Calculated properties

We ran binary-encounter-Bethe (BEB) theory on Hartree-Fock orbitals with an ωB97M-V threshold on gaseous ZnEt2(OMe2) (name: (dimethyl ether)diethylzinc) (remark: not checked against measurements) and found that its 10 eV total electron ionisation (EI) cross-section is 0.397 Å², its 12 eV total electron ionisation (EI) cross-section is 1.02 Å², its 15 eV total electron ionisation (EI) cross-section is 2.79 Å², its 20 eV total electron ionisation (EI) cross-section is 7.24 Å², its 30 eV total electron ionisation (EI) cross-section is 14.1 Å² and its 50 eV total electron ionisation (EI) cross-section is 20.0 Å².
We ran binary-encounter-Bethe (BEB) theory on Hartree-Fock orbitals with an ωB97M-V threshold on gaseous Zr(SiH3)4 (name: tetrakis(silyl)zirconium) (remark: not checked against measurements; Hartree-Fock's electronic state may differ from DFT's) and found that its 10 eV total electron ionisation (EI) cross-section is 0.709 Å², its 12 eV total electron ionisation (EI) cross-section is 2.27 Å², its 15 eV total electron ionisation (EI) cross-section is 5.89 Å², its 20 eV total electron ionisation (EI) cross-section is 11.9 Å², its 30 eV total electron ionisation (EI) cross-section is 19.4 Å² and its 50 eV total electron ionisation (EI) cross-section is 23.5 Å².